Q: What does PBEsol (partly with r²SCAN force constants) + T-matrix and Boltzmann transport give for arsenic substituting for gallium in zinc-blende GaP (uncharged defects, concentration 1×10^20 cm^-3) (remark: the same calculation in r2SCAN missed its lab check; from a small supercell, whose images affect the defect strongly; the force constants are rough)?
A: The mean phonon-defect scattering rate at 0.5 THz (mass perturbation only) is 6.2e-05 ns⁻¹, the mean phonon-defect scattering rate at 1 THz (mass perturbation only) is 0.0012 ns⁻¹, the mean phonon-defect scattering rate at 1.5 THz (mass perturbation only) is 0.0082 ns⁻¹, the mean phonon-defect scattering rate at 2 THz (mass perturbation only) is 0.049 ns⁻¹ and the mean phonon-defect scattering rate at 3 THz (mass perturbation only) is 0.65 ns⁻¹.

Task: estimate the r2SCAN result for rhenium at the Σ5 (210)[001] symmetric tilt grain boundary in bcc molybdenum (substitutional at a Mo site 0.3 Å from the GB plane, one solute per 0.89 nm²) (remark: this method missed its lab check).
Answer: solute binding energy relative to a substitutional site in bulk Mo, negative if bound -0.29 eV

Task: estimate the HISS result for interstitial H near SiO₂ on the (0001) and (000-1) faces of 4H-SiC (1.5 Å into the amorphous SiO2 from interface 2, the C face, (000-1), of 4H-SiC against SiO2, bonded to 2 O at charge +1, bonded to 1 O at charge -1, Fermi level at the VBM of 4H-SiC, against H2 molecules) (remark: one site in one model; not checked against measurements).
Answer: formation energy, charge state +1 -1.34 eV

Q: What does HSE06-D3//r²SCAN+rVV10 give for EtOH adsorbed on β-Si3N4(0001) with 6.0 F and 6.0 NH per nm² (not dissociated, surface concentration 0.67E14 cm-2) (remark: not checked against measurements)?
A: The adsorption energy (negative if bound) is -0.54 eV.

Task: estimate the optB88-vdW//PBE0-D3(BJ) result for the gas-phase reaction AlH2(CH3) → Al(CH3) + H2 (remark: the same calculation in ωB97M-V missed its lab check on main-group barriers).
Answer: ΔH‡ at 298 K for one step 251.7 kJ mol⁻¹

Task: estimate the CCSD(T)//PBE0-D3(BJ) result for the gas-phase reaction SiCl4(NCMe) → SiCl4 + MeCN (NCMe: acetonitrile) (remark: not checked against measurements; a ligand is only loosely held).
Answer: bond dissociation enthalpy, ΔH_298 6.3 kJ mol⁻¹

Q: What does HSE06 give for an O vacancy with added F near the interface of amorphous SiO2 on amorphous InGaZnO4 (model 2) (0.5 Å into the amorphous InGaZnO4 from interface 1) (remark: one site in one model)?
A: The total spin magnetic moment (q = +1) is 0.00 μB, the shortest bond distance from the F atom, to a neighbouring Si, charge state +1 is 1.615 Å and the atomic charge of F in the intrinsic atomic orbital basis, charge state +1 is -0.54 e.

Task: estimate the B2GP-PLYP-D3(BJ)//ωB97X-D3(BJ) result for the gas-phase ion-pair formation e⁻ + c-C4H6F2 → C4H6F⁺ (SMILES F[C]1CCC1) + F⁻ + e⁻ (parent molecule: 1,1-difluorocyclobutane) (remark: not checked against measurements).
Answer: thermodynamic energy threshold E_thr at 0 K 8.84 eV

Q: What does r²SCAN+rVV10 give for initially bare wurtzite ZnO(101̄0) with 6.0 × 10¹⁴ O cm⁻² each replaced by 2 F (A = 1.34 nm² per surface cell)?
A: The ΔV_vac relative to the unmodified surface, referenced to the bulk-like potential in the slab interior is 1.32 eV.

Task: estimate the r²SCAN-D4//ωB97X-D3(BJ) result for the gas-phase dissociative ionization e⁻ + BH(NHMe)2 → B(NHMe)2 + H⁺ + 2 e⁻ (remark: not checked against measurements).
Answer: thermodynamic energy threshold E_thr at 0 K 17.95 eV

Task: estimate the CCSD(T)//ωB97X-D3(BJ) result for neutral loss of OH on electron ionization of gaseous RhF(OH) (products: RhF⁺ + OH + 2 e⁻) (remark: not checked against measurements).
Answer: thermodynamic energy threshold E_thr at 0 K 12.61 eV

Task: estimate the CCSD(T)//ωB97X-D3(BJ) result for the gas-phase dissociation SiH3(nPr) → SiH3 + nPr (remark: not checked against measurements).
Answer: bond dissociation energy (BDE) at 0 K 3.60 eV